Computed values

a freestanding (010)-oriented ZrO<sub>2</sub> thin film 5 cation layers thick, cut from the ferroelectric orthorhombic Pca2_1 phase (polar axis ∥ c, adsorbate-free) was studied in r2SCAN+rVV10 (remark: not checked against measurements; it may have no barrier to the lower form; only metastable), where its mean bond length of O bound to 4 cations (at the face with the lower vacuum level) equals 2.24 Å and its mean Bader charge of O bound to 4 cations (at the face with the lower vacuum level) equals -1.38 e.

The reaction Sn-O + CH3OH → Sn-OCH3 + H-O of one molecule with one Sn-O bond in amorphous SnO<sub>2</sub> network (attack on the Sn of an SnO5 unit at one 1.93 Å bond chosen for a low saddle point, leaving O shared by 2 Sn with a bridging angle of 141°) was studied in PBE0-D3(BJ) on r2SCAN+rVV10 geometries (remark: barely checked against measurements; a learned potential made the glass; other bonds change too; probably about 0.2 eV too low, to judge by coupled cluster on molecules; the search is unsure in glasses with a metal; the attacked bond doesn't fully break), where its transition-state energy (relative to the free gas and the empty glass) equals 1.18 eV and its activation barrier (from the molecule's lowest state beside the bond) equals 0.62 eV.

Within HSE06-D3(BJ)//r2SCAN+rVV10, the etch step (*O)2SiF2 + HF(g) + H2O(g) → (*O)SiF3 + *OH + H2O(g) (HF breaking the Si-O back bond, with H2O as the proton's relay; once the site has reacted with 1 HF) on a-SiO<sub>2</sub> (1.4 free OH nm⁻²) (attack on the 1.61 Å bond of the Si with pre-reaction bonds to F (1.58, 1.58 Å) and O (1.59, 1.61 Å), in a cell of 1.45 nm²) (remark: one patch of a glass that a learned potential made; one site of one small amorphous model; other bonds change too; the surface is metastable, as it has a lower form) is found to have a computed gap of the thin slab with its surface states (after the step, with any gaseous product gone) of 6.81 eV, a highest occupied level of the slab (after the step, with any gaseous product gone, relative to vacuum) of -8.49 eV and a lowest unoccupied level of the slab (after the step, with any gaseous product gone, relative to vacuum) of -1.68 eV.

Interstitial Ar in alpha-Ga2O3 (R-3c) (with the pure elements as reservoirs) was studied in HSE06 (remark: a lower state may be missing; not checked against measurements), where its formation energy with Fermi level in mid gap equals 9.31 eV, its most stable charge with Fermi level in mid gap equals 2 e, its formation energy with Fermi level at valence band top (charge +2) equals 4.68 eV and its formation energy with Fermi level at valence band top (charge 0) equals 9.83 eV.

Within PBE0-D3(BJ)/SMD//B3LYP-D4, the aqueous cleavage of the Si-Si bond of SiF3-SiH3 (a cluster model of silicon) by acid hydrolysis with H3O⁺ (3 further explicit waters, etchant at 1 mol/L, associative path) (remark: this method missed its lab check; the change with temperature is unreliable; probably too high, as the hydronium must stay beside the bond) is found to have a log10 of the Eyring rate per bond in s⁻¹ (80 °C, 1 mol/L of etchant) of -13.7 and a log10 of the Eyring rate per bond in s⁻¹ (160 °C, 1 mol/L of etchant) of -10.7.

WOF* dissociation to WF* + O* over O-precovered (9.6 nm⁻²), Si-terminated tetragonal WSi<sub>2</sub>(112) (simulation cell of 1.24 nm² in the surface plane) was studied in optB88-vdW//rev-vdW-DF2 (remark: the same calculation in rev-vdW-DF2 missed its lab check on clean surfaces' barriers; the layer has a lower arrangement that the search missed; the barrier may be too high, as the path starts above the reactants' lowest state; the saddle has no imaginary mode on a rigid slab; the surface itself rearranges; the layer rearranges into a higher form than its reference, and a lower one may exist; the search may have missed a lower arrangement of the layer; may include a further rebuilding of the surface; the barrier may be too low, as DFT didn't follow the whole path), where its energy of the transition state less that on the clean surface, both relative to the gas equals 1.01 eV.

B on Ga's site next to S on N's site in wurtzite GaN (P63mc) (charge +1, atom: S with 1 B at 2.08 Å and 3 Ga at 2.27 to 2.28 Å, part of the defect) was studied in r2SCAN, where its Bader charge of S (ground state) equals -1.03 e.

gaseous Sn(OH)(iPr-amd) (name: (N,N'-diisopropylacetamidinato)(hydroxo)tin) was studied in ωB97X-D3(BJ), where its Sn-O distance equals 1.997 Å, its Sn-N distance (center to ligand) equals 2.239 Å, its N-Sn-N angle equals 59 degrees and its N-Sn-O angle equals 95 degrees.

The As recoil in GaInAs<sub>2</sub> (CuAu-type ordered zincblende, Ga_2In_2 first-neighbour shell, 144 atoms, T = 0 K, direction [0.53 -1 -0.79] at 57° to the closest bond, passing 1.5 Å from the In atom 4.7 Å ahead, one MD run with a 11.9 eV recoil) was studied in PBEsol on r2SCAN geometries (remark: not checked against measurements), where its potential energy over the perfect crystal's (at the trajectory's highest frame) equals 8.37 eV.

Within PBEsol at r2SCAN's lattice, Ti on Hf's site next to interstitial H in HfO2 (Pca21) (charge +1, C1 symmetry, local vibrational mode: the 2nd highest of 3, a bend or wag of H across its bond to O) is found to have a harmonic wavenumber of 970 cm-1.

Within PBEsol, the band of the antisymmetric deformation of SiH3 bonded to O (one mode per cell) at the reacting site before the step O-H* + O-SiH3* → (O)2SiH2* + H2 (earlier: SiH3(NiPr2) binds at O-H and loses NiPr2 as HNiPr2) on amorphous InGaZnO<sub>4</sub> slab bearing 6.9 OH per square nanometer of surface (lateral cell size 1.2 nm²) (remark: such values missed their lab check in r2SCAN+rVV10; one small patch, and a learned potential made the glass) is found to have a harmonic wavenumber of 880 cm-1.

Within r2SCAN on HSE06 geometries, the O<sub>i</sub>-Ti<sub>Si</sub> complex in 4H-silicon carbide (4H polytype, charge +1, spin 1/2, on the quasi-cubic site of Si, about Cs symmetry, nucleus: Ti with 1 O at 1.93 Å and 5 C at 1.97 to 2.83 Å, part of the defect, 2.35 Å from the atom with the most spin) is found to have a net spin on the atom (in its Voronoi cell) of 0.130 electrons.

The reaction Si-N + H2S → Si-SH + H-N of one molecule with one Si-N bond in amorphous SiOCN with 11 at.% H (Si<sub>40</sub>O<sub>40</sub>N<sub>18</sub>C<sub>10</sub>H<sub>14</sub> model) (attack at Si bearing 2 O and 2 N, one 1.74 Å bond chosen as representative, leaving N attached to 3 Si with its other bonds 107° and 124° from it) was studied in PBE0-D3(BJ) on r2SCAN+rVV10 geometries (remark: barely checked against measurements; the glass is a bond-switching model; probably about 0.2 eV too low, to judge by coupled cluster on molecules), where its transition-state energy (relative to the free gas and the empty glass) equals 2.00 eV and its activation barrier (from the molecule's lowest state beside the bond) equals 2.66 eV.

A surface Si atom (bonded to Si and 2 Ge, and to Cl of the adsorbate; 0.4 Å below the adsorbate-free surface's top heavy atom) beside reacted TiCl4 (split into Cl3Ti (on Ge and Si) and Cl (on Si)) on bare Si0.5Ge0.5(100), with buckled dimers (p(2×2)) (coverage 0.82 per nm²) was studied in r2SCAN+rVV10 (remark: one random arrangement of the alloy; other products may be lower), where its bond length Si-Si equals 2.38 Å, its shortest bond length Si-Ge equals 2.42 Å, its longest bond length Si-Ge equals 2.53 Å and its bond length Si-Cl (to the adsorbate) equals 2.09 Å.

The etch step (*N)2(*NH)SiF + HF(g) + H2O(g) → (*N)(*NH)SiF2 + *NH + H2O(g) (HF breaking the Si-N back bond (to *N), with H2O as the proton's relay) on beta-Si<sub>3</sub>N<sub>4</sub> (0001) surface bearing 6.0 NH<sub>2</sub> and 6.0 NH per nm² (lateral cell area of 1.50 nm²) was studied in ωB97M-V//r2SCAN+rVV10 with a CCSD(T) cluster correction (remark: r2SCAN+rVV10 missed its lab check on barriers; a barrierless path may exist; a better way to the gas may need less; a higher saddle may lie on the way; the saddle covers only a later part of the step), where its overall barrier (largest rise from any state to a later one, desorption included) equals 1.34 eV.

Within r2SCAN+rVV10, a surface O atom (bonded to 3 Zn; 2.7 Å below the adsorbate-free surface's top heavy atom) beside intact adsorbed aniline on wurtzite ZnO(10-10) fluorinated to 11.9 F/nm² (adsorbate coverage of 0.75 per nm²) (remark: the surface is metastable, as it has a lower form; a bond of the surface opens) is found to have a shortest bond length O-Zn of 1.87 Å and a longest bond length O-Zn of 1.91 Å.

The W<sub>Hf</sub>-N<sub>O</sub> complex in HZO (HfZrO<sub>4</sub>) (Pc, No. 7) (polar orthorhombic phase, Hf and Zr in alternate (001) planes, charge -1, spin 1, on the O site with 2 Hf and 2 Zr at a mean 2.19 Å, about C1 symmetry, nucleus: Zr with 7 O at 2.04 to 2.25 Å, 3.44 Å from the atom with the most spin) was studied in PBEsol on HSE06 geometries (remark: not checked against measurements), where its quadrupole coupling eQVzz/h of ⁹¹Zr equals 18.6 MHz.

Within HSE06, the V<sub>Hf</sub>-P<sub>Si</sub> complex in hafnon (hafnium orthosilicate) (most stable geometry for each charge state) (remark: not checked against measurements) is found to have a relaxation volume (charge -1, Fermi level at the valence band top) of 4.6 Å³, a relaxation volume (charge -1, Fermi level at the conduction band bottom) of 0.6 Å³, a slope of the formation energy with tensile biaxial strain in the (001) plane (charge -1, Fermi level at the valence band top) of -80 meV/%, a slope of the formation energy with tensile strain under uniaxial stress along [100] (charge -1, Fermi level at the valence band top, minimum over orientations) of -101 meV/% and a slope of the formation energy with tensile strain under uniaxial stress along [100] (charge -1, Fermi level at the valence band top, maximum over orientations) of 25 meV/%.

Within optB88-vdW//rev-vdW-DF2, Co(Me-amd)2 adsorbed on Co/Si-terminated CoSi(100) precovered with 2.6 N(CH3)2 per nm² (1.56 nm² cell, Me-amd: N,N'-dimethylacetamidinate) (remark: the same calculation in rev-vdW-DF2 missed its lab check on clean surfaces) is found to have an adsorption energy (negative if bound) of -2.89 eV and a change in adsorption energy from the clean surface (positive if weaker) of 2.00 eV.

Within r2SCAN+rVV10, an N atom (bonded to 2 C and Si, and to Ta of the surface) of intact adsorbed SiMe3(NMe2) on amorphous Ta<sub>2</sub>O<sub>5</sub> bearing 4.7 OH groups per square nanometer (adsorbate coverage of 0.79 per nm²) (remark: one small patch, and a learned potential made the glass; the surface is metastable, as it has a lower form; at best metastable, as a reacted form is lower) is found to have a bond length N-C of 1.49 Å, a bond length N-Si of 1.81 Å, a bond length N-Ta (to the surface) of 2.60 Å and a height above the adsorbate-free surface's top heavy atom of -1.5 Å.

the ligand exchange Ta(N(CH<sub>3</sub>)<sub>2</sub>)5 + SiH<sub>2</sub>Cl<sub>2</sub> → Ta(N(CH<sub>3</sub>)<sub>2</sub>)4Cl + SiH<sub>2</sub>ClN(CH<sub>3</sub>)<sub>2</sub> in the gas phase was studied in r2SCAN-D4//ωB97X-D3(BJ) (remark: not checked against measurements), where its transition-state enthalpy at 298 K (relative to the separated reactants, singlet path, step 2 of 2) equals -11.9 kJ/mol.

Within HSE06, an O atom (bonded to 2 Si at 1.61 to 1.62 Å with an angle of 116°; 4.1 Å from the defect's centre; 1.4 Å into the amorphous SiO2 from the interface) at Si on C's site (charge 0; 2.0 Å into the 4H-SiC from the interface) in a stack of SiO<sub>2</sub>/4H-SiC(11-20) stack (remark: one small model of the interface) is found to have an intrinsic-atomic-orbital (IAO) charge of O (ground state) of -0.92 e.

An O atom (bonded to 1 In and 3 Zn; 2.60 Å from the defect) at an O vacancy holding two H (charge 0; as two H on metals; the missing O was bonded to 1 In and 3 Zn; nearest metals Zn at 1.8 Å, In at 1.8 Å, Zn at 2.2 Å, Zn at 2.7 Å and In at 3.2 Å) in amorphous In-Zn oxide (In:Zn = 1:2) was studied in HSE06 on r2SCAN geometries (remark: such values missed their lab check; a learned potential made the glass), where its quadrupole coupling C_Q of ¹⁷O equals 3.55 MHz.

Rh(100) with adsorbed BHF<sub>2</sub> was studied in detailed balance with unit sticking on rev-vdW-DF2 (remark: this method missed its lab check on binding energies; some starts fell apart, so it may be short-lived), where its log10 of the desorption rate constant in s⁻¹ (200 °C) equals 13.8, its log10 of the desorption rate constant in s⁻¹ (300 °C) equals 13.8 and its log10 of the desorption rate constant in s⁻¹ (400 °C) equals 13.7.

An O atom (bonded to 3 Ga; 3.58 Å from the defect) at an O vacancy holding one H (charge -1; as H on metal; the missing O was bonded to 1 In and 2 Ga; nearest metals Ga at 1.7 Å, In at 1.9 Å, Ga at 2.1 Å, Ga at 3.1 Å and Ga at 3.6 Å) in amorphous In-Ga mixed oxide with a molar In-to-Ga ratio of 1:5 was studied in LAK on r2SCAN geometries (remark: such values missed their lab check; a learned potential made the glass; metals trap two of the electrons, and in HSE06 such forms are almost never as stable as charge +1), where its quadrupole coupling C_Q of ¹⁷O equals 5.36 MHz.

Within LAK on r2SCAN geometries, Ga-doped Si<sub>3</sub>Ge (P-4m2, 0.521% of Si sites substituted, 1.9×10²⁰ cm⁻³) (ordered (non-random) alloy, ordered array of neutral dopants, site adjacent to 2 Si and 2 Ge atoms, undoped-host r2SCAN cell, site point group C2v, SOC off) (remark: the same calculation in HSE06 missed its lab check; another form is close in energy, and other methods may prefer it) is found to have an optical effective mass along c (undoped host with as many holes in rigid bands) of 0.326 m_e and an optical effective mass perpendicular to c (undoped host with as many holes in rigid bands) of 0.330 m_e.

Within r2SCAN, P<sub>i</sub> in tungsten (W) (Pm-3n, No. 223) (most favorable position, P 5-fold coordinated by W) is found to have a Bader charge of P of -1.02 e and a Bader volume of P of 13.1 Å³.

Within CCSD(T)//ωB97X-D3(BJ), the gas-phase ligand exchange WBr5 + AlCl3 → WBr4Cl + AlBrCl2 (remark: not checked against measurements; strong spin-orbit coupling is left out) is found to have a reaction enthalpy at 298 K of 4.7 kJ/mol.

The etch step (*Si)(*SiF)SiF2 + F(g) → (*SiF)SiF3 + *Si• (F• breaking the Si-Si back bond; once the site has reacted with 1 F2) on F/Si(110) at a coverage of one F on every top-layer Si atom (periodic slab with a lateral area of 1.25 nm²) was studied in r2SCAN+rVV10 (remark: not checked against measurements), where its reaction energy (from the separated reactants to the product) equals -4.21 eV and its reaction energy (from the separated reactants to the product, at the best site found) equals -4.67 eV.

a Ga dangling bond (backed by three N) with Ge in place of the Ga near the interface of Si3N4 on the polar faces of GaN (0.6 Å into the GaN from interface 1, the Ga face, (0001), of GaN against Si3N4) was studied in HSE06 (remark: one site in one model), where its net spin moment (charge state +1) equals 1 μB, its length of the Ge atom's shortest bond, to N (charge state +1) equals 1.882 Å, its intrinsic atomic orbital (IAO) charge of the Ge atom (charge state +1) equals 0.95 e and its largest Hirshfeld spin of one atom, on Ge (charge state +1) equals 0.50 μB.

Within r2SCAN on r2SCAN+rVV10 geometries, a surface In atom (bonded to 3 P, and to Cl of the adsorbate; 0.3 Å below the adsorbate-free surface's top heavy atom) beside reacted SiCl4 (split into Cl3Si (on P) and Cl (on In)) on pristine InP(110) (adsorbate coverage of 0.68 per nm²) (remark: other products may be lower) is found to have a Bader charge of In (ground state) of 1.10 e and a Bader charge of In (with the core hole, counting its charge) of 1.28 e.

Within r2SCAN+rVV10//rev-vdW-DF2, the elementary step CH<sub>3</sub>CH<sub>2</sub>I* → CH<sub>2</sub>CH<sub>2</sub>I* + H* on O-covered Ru(0001) with 9.8 preadsorbed O atoms per nm² (simulation cell of 1.02 nm² in the surface plane) (remark: the same calculation in rev-vdW-DF2 missed its lab check on clean surfaces' barriers; the barrier may be too high, as the path starts above the reactants' lowest state; any barrier to entering the layer is left out) is found to have an energy of the transition state relative to the gas-phase reactant of -0.28 eV.